DFT-HSE06 gives In2SiTe in No. 122 a computed Eg of 1.1 eV.
DFT-r2SCAN gives Ba2Mg6Pb3 in P-62m an atomic volume of 30 Å³ per atom.